1. Zn–Pt pair (neutral atoms, isolated), lowest-energy spin-unrestricted solution found: scalar-relativistic r2SCAN expectation value of the S² operator with the atoms 0.8 Å apart 0.00, expectation value of the S² operator with the atoms 0.9 Å apart 0.00, expectation value of the S² operator with the atoms 1 Å apart 0.00, expectation value of the S² operator with the atoms 1.1 Å apart 0.00, expectation value of the S² operator with the atoms 1.2 Å apart 0.00, expectation value of the S² operator with the atoms 1.3 Å apart 0.00
2. Ni–La pair (neutral atoms, isolated), lowest-energy spin-unrestricted solution found: scalar-relativistic r2SCAN expectation value of the S² operator with the atoms 0.3 Å apart 0.75, expectation value of the S² operator with the atoms 0.35 Å apart 0.75, expectation value of the S² operator with the atoms 0.4 Å apart 0.75, expectation value of the S² operator with the atoms 0.45 Å apart 3.76, expectation value of the S² operator with the atoms 0.5 Å apart 8.75, expectation value of the S² operator with the atoms 0.6 Å apart 3.76
3. K–Rb pair (neutral atoms, isolated), lowest-energy spin-unrestricted solution found: scalar-relativistic r2SCAN expectation value of the S² operator with the atoms 0.6 Å apart 0.00, expectation value of the S² operator with the atoms 0.7 Å apart 0.00, expectation value of the S² operator with the atoms 0.8 Å apart 0.00, expectation value of the S² operator with the atoms 0.9 Å apart 0.00, expectation value of the S² operator with the atoms 1 Å apart 6.00, expectation value of the S² operator with the atoms 1.1 Å apart 6.00
4. Sb–Cs pair (neutral atoms, isolated), lowest-energy spin-unrestricted solution found: scalar-relativistic r2SCAN expectation value of the S² operator with the atoms 2.4 Å apart 0.00, expectation value of the S² operator with the atoms 2.6 Å apart 2.01, expectation value of the S² operator with the atoms 2.8 Å apart 2.01, expectation value of the S² operator with the atoms 3 Å apart 2.01
5. Y–Xe pair (neutral atoms, isolated), lowest-energy spin-unrestricted solution found: scalar-relativistic r2SCAN expectation value of the S² operator with the atoms 1.4 Å apart 3.76, expectation value of the S² operator with the atoms 1.5 Å apart 3.76, expectation value of the S² operator with the atoms 1.6 Å apart 0.76, expectation value of the S² operator with the atoms 1.8 Å apart 0.76, expectation value of the S² operator with the atoms 2 Å apart 0.77, expectation value of the S² operator with the atoms 2.2 Å apart 1.22
6. Mg–Mn pair (neutral atoms, isolated), lowest-energy spin-unrestricted solution found: scalar-relativistic r2SCAN expectation value of the S² operator with the atoms 1 Å apart 1.50, expectation value of the S² operator with the atoms 1.1 Å apart 0.78, expectation value of the S² operator with the atoms 1.2 Å apart 3.80, expectation value of the S² operator with the atoms 1.3 Å apart 3.94, expectation value of the S² operator with the atoms 1.4 Å apart 4.07, expectation value of the S² operator with the atoms 1.5 Å apart 4.17
7. an isolated pair of neutral Cr and Au atoms, lowest electronic state found, spin-unrestricted: scalar-relativistic r2SCAN expectation value of the S² operator with the atoms 1.3 Å apart 3.76, expectation value of the S² operator with the atoms 1.4 Å apart 8.77, expectation value of the S² operator with the atoms 1.5 Å apart 8.77, expectation value of the S² operator with the atoms 1.6 Å apart 8.78, expectation value of the S² operator with the atoms 1.8 Å apart 8.78, expectation value of the S² operator with the atoms 2 Å apart 8.79
8. Te–Re pair (neutral atoms, isolated), lowest-energy spin-unrestricted solution found: scalar-relativistic r2SCAN expectation value of the S² operator with the atoms 0.4 Å apart 0.76, expectation value of the S² operator with the atoms 0.45 Å apart 1.16, expectation value of the S² operator with the atoms 0.5 Å apart 1.75, expectation value of the S² operator with the atoms 0.6 Å apart 0.75, expectation value of the S² operator with the atoms 0.7 Å apart 0.76, expectation value of the S² operator with the atoms 0.8 Å apart 0.76
9. He–Pd pair (neutral atoms, isolated), lowest-energy spin-unrestricted solution found: scalar-relativistic r2SCAN expectation value of the S² operator with the atoms 0.07 Å apart 0.00, expectation value of the S² operator with the atoms 0.1 Å apart 0.00, expectation value of the S² operator with the atoms 0.125 Å apart 0.00, expectation value of the S² operator with the atoms 0.15 Å apart 0.00, expectation value of the S² operator with the atoms 0.2 Å apart 0.00, expectation value of the S² operator with the atoms 0.25 Å apart 0.00
10. As–Sr pair (neutral atoms, isolated), lowest-energy spin-unrestricted solution found: scalar-relativistic r2SCAN expectation value of the S² operator with the atoms 2.2 Å apart 0.76, expectation value of the S² operator with the atoms 2.4 Å apart 0.86
11. Kr–Bi pair (neutral atoms, isolated), lowest-energy spin-unrestricted solution found: scalar-relativistic r2SCAN expectation value of the S² operator with the atoms 0.8 Å apart 0.76, expectation value of the S² operator with the atoms 0.9 Å apart 0.76, expectation value of the S² operator with the atoms 1 Å apart 0.76, expectation value of the S² operator with the atoms 1.1 Å apart 0.76, expectation value of the S² operator with the atoms 1.2 Å apart 0.76, expectation value of the S² operator with the atoms 1.3 Å apart 0.76
12. Al–Zn pair (neutral atoms, isolated), lowest-energy spin-unrestricted solution found: scalar-relativistic r2SCAN expectation value of the S² operator with the atoms 0.2 Å apart 0.75, expectation value of the S² operator with the atoms 0.25 Å apart 0.76, expectation value of the S² operator with the atoms 0.3 Å apart 0.76, expectation value of the S² operator with the atoms 0.35 Å apart 0.76, expectation value of the S² operator with the atoms 0.4 Å apart 0.75, expectation value of the S² operator with the atoms 0.45 Å apart 0.76
13. Ni–Ba pair (neutral atoms, isolated), lowest-energy spin-unrestricted solution found: scalar-relativistic r2SCAN expectation value of the S² operator with the atoms 0.7 Å apart 2.00, expectation value of the S² operator with the atoms 0.8 Å apart 0.00, expectation value of the S² operator with the atoms 0.9 Å apart 0.00, expectation value of the S² operator with the atoms 1 Å apart 0.00, expectation value of the S² operator with the atoms 1.1 Å apart 0.00, expectation value of the S² operator with the atoms 1.2 Å apart 0.00
14. Sc–Cu pair (neutral atoms, isolated), lowest-energy spin-unrestricted solution found: scalar-relativistic r2SCAN expectation value of the S² operator with the atoms 1.1 Å apart 2.03, expectation value of the S² operator with the atoms 1.2 Å apart 2.07, expectation value of the S² operator with the atoms 1.3 Å apart 2.10, expectation value of the S² operator with the atoms 1.4 Å apart 2.10, expectation value of the S² operator with the atoms 1.5 Å apart 2.08, expectation value of the S² operator with the atoms 1.6 Å apart 2.06
15. Al–Cu pair (neutral atoms, isolated), lowest-energy spin-unrestricted solution found: scalar-relativistic r2SCAN expectation value of the S² operator with the atoms 0.2 Å apart 0.00, expectation value of the S² operator with the atoms 0.25 Å apart 2.01, expectation value of the S² operator with the atoms 0.3 Å apart 2.01, expectation value of the S² operator with the atoms 0.35 Å apart 2.01, expectation value of the S² operator with the atoms 0.4 Å apart 2.01, expectation value of the S² operator with the atoms 0.45 Å apart 2.01
16. Y–Hg pair (neutral atoms, isolated), lowest-energy spin-unrestricted solution found: scalar-relativistic r2SCAN expectation value of the S² operator with the atoms 0.8 Å apart 0.77, expectation value of the S² operator with the atoms 0.9 Å apart 0.76, expectation value of the S² operator with the atoms 1 Å apart 0.76, expectation value of the S² operator with the atoms 1.1 Å apart 0.76, expectation value of the S² operator with the atoms 1.2 Å apart 3.76, expectation value of the S² operator with the atoms 1.3 Å apart 3.76